Compound & System & Functional & Remark & Electron affinity [eV] \\
\hline
indium selenide InSe & sheet & HSE06@PBE & - & 4.04 \\
GeYSbSe$_{4}$ & sheet, constrained to the GeBiSbSe$_{4}$ lattice & PBEsol & - & 4.70 \\
barium tin oxide Ba$_{3}$SnO$_{4}$ & sheet & HSE06 & doubtful & 2.47 \\
indium sulfide InS & sheet & PBEsol+D3 & - & 4.48 \\